r²SCAN run on hexagonal VSi2 (P6222, No. 180), fluorine hopping between interstitial positions, at the highest saddle for diffusion in three dimensions, F next to 2 Si and 1 V finished: shortest F-Si interatomic distance = 1.69 angstrom, shortest F-V interatomic distance = 1.94 angstrom, F offset from the nearest ideal Si position = 1.13 angstrom, F hop length = 1.45 angstrom